DFT results

In5CuSe8 (space group C2, no. 5), neutral missing In atom (v_{In}) (site 2 of 4), relative to the pure elements, supercell of 28 atoms by r2SCAN (remark: doubtful: it includes the strain energy of another functional's geometry) -> defect formation energy 3.48 eV
ZnMn4Ta (space group F-43m, no. 216), neutral Mn-on-Zn antisite defect (Mn_{Zn}), relative to the pure elements, supercell of 24 atoms by r2SCAN (remark: doubtful: the cells may be in different spin or electronic states, so their differences needn't come from the stated change) -> defect formation energy -2.16 eV
Al2Cu5Ni (space group P4/mmm, no. 123), neutral Ni-on-Cu antisite defect (Ni_{Cu}) (next to 4 Al, 6 Cu and 2 Ni), relative to the pure elements, supercell of 32 atoms by PET-OMat-S (machine-learned potential) -> defect formation energy -0.29 eV
La2O (space group P4/mmm, no. 123), neutral missing O atom (v_{O}), 24-atom simulation cell, La-rich chemical potentials by r2SCAN -> defect formation energy 0.64 eV
Sn2Hf3S5Se5 (space group P3m1, no. 156), neutral missing Se atom (v_{Se}) (site 3 of 5), relative to the pure elements, supercell of 45 atoms by SevenNet-l3i5 (machine-learned potential) (remark: doubtful: it includes the strain energy of another functional's geometry) -> defect formation energy 2.60 eV
ZrHf2Al4C6 (space group R-3m, no. 166), neutral H in an interstitial position (H_{i}), relative to the pure elements, supercell of 52 atoms by SG4 (remark: doubtful: it includes the strain energy of another functional's geometry) -> defect formation energy -0.21 eV
Sn2In3RhLa3 (space group P31m, no. 157), neutral missing Sn atom (v_{Sn}), relative to the pure elements, supercell of 27 atoms by PBEsol -> defect formation energy 1.92 eV
In3Ga2AlAs6 (space group Pmm2), neutral As vacancy (site 2 of 4), 24-atom cell, from the pure elements by SCAN+rVV10 (remark: doubtful: it includes the strain energy of another functional's geometry) -> defect formation energy 2.84 eV